First-principles data

According to HSE, C on Si's site next to interstitial H in 4H-SiC [P63mc] (4H polytype, charge 0, spin 1/2, on the hexagonal site of Si, about Cs symmetry, nucleus: C with 3 C at 1.57 Å and 1 H at 1.65 Å, part of the defect and with the most spin) has a principal ¹³C hyperfine coupling constant of smallest magnitude of 41.8 MHz, an intermediate-magnitude principal value of the ¹³C hyperfine tensor of 41.9 MHz, a largest-magnitude principal component of the carbon-13 HFC tensor of 226 MHz and a core-polarization contribution to the ¹³C isotropic hyperfine coupling constant of -74.2 MHz.